First-principles data

Formula	Space group	Case	Theory	Result
Cs2Ge2Cl3Br3	Cm	at 0.5 GPa	r²SCAN+D3(BJ)	theoretical band gap Eg 0.80 eV
Y2Ge2O5	P-3m1, no. 164	-	rVV10	softest optical mode frequency at q = 0 (negative if unstable) -184.0 cm^-1